Computed values

- aluminum nitride (AlN), Hf_Al-C_N pair, charge -1, spin 1/2, about Cs symmetry, nucleus: Al with 4 N at 1.85 to 1.90 Å, 3.2 Å from the atom with the most spin, mean of 2 alike: DFT-HSE06 (remark: the isotropic part lacks core polarization) smallest-magnitude principal value of the ²⁷Al hyperfine tensor 20.7 MHz, principal ²⁷Al hyperfine coupling of second-largest magnitude 21.2 MHz, largest-magnitude principal value of the ²⁷Al hyperfine tensor 24.3 MHz
- α-Al2O3 in R-3c, Co on Al's site, charge -1, spin 3/2, about C3 symmetry, nucleus: Al with 6 O at 1.81 to 1.99 Å, 3.18 Å from the atom with the most spin, mean of 3 alike: DFT-HSE06 (remark: the isotropic part lacks core polarization) smallest-magnitude principal value of the ²⁷Al hyperfine tensor -0.69 MHz, principal ²⁷Al hyperfine coupling of second-largest magnitude -0.85 MHz, largest-magnitude principal value of the ²⁷Al hyperfine tensor 1.00 MHz